Simulation summary

According to r2SCAN+rVV10, an isolated slab with 5 metal-atom layers built from bulk non-polar Pbcn Hf0.5Zr0.5O2 in the (111) orientation (indexed on a 4.9 × 5.7 × 5.2 Å cell, Hf and Zr in alternate planes, with 2 H2O taken up on each face per 48 Å² cell) (remark: not checked against measurements; sensitive to the arrangement of H) has a relative change in interlayer spacing from the bulk value for cation layers 1 and 2 (layer 1 at the face with the higher vacuum level) of 0.6 %, a relative change in interlayer spacing from the bulk value for cation layers 2 and 3 (layer 1 at the face with the higher vacuum level) of 0.2 %, a relative change in interlayer spacing from the bulk value for cation layers 3 and 4 (layer 1 at the face with the higher vacuum level) of 0.2 % and a relative change in interlayer spacing from the bulk value for cation layers 4 and 5 (layer 1 at the face with the higher vacuum level) of 0.6 %.
At the r2SCAN+rVV10 level, an isolated slab with 6 metal-atom layers built from bulk non-polar Pbcn HfO2 in the (010) orientation (indexed on a 4.9 × 5.7 × 5.2 Å cell, bare) (remark: this method missed its lab check) shows a Δd_1,2/d_bulk (cation layers counted from the surface, average of both surfaces) of -2.1 %, a Δd_2,3/d_bulk (cation layers counted from the surface, average of both surfaces) of -0.5 % and a Δd_3,4/d_bulk (cation layers counted from the surface, average of both surfaces) of -0.3 %.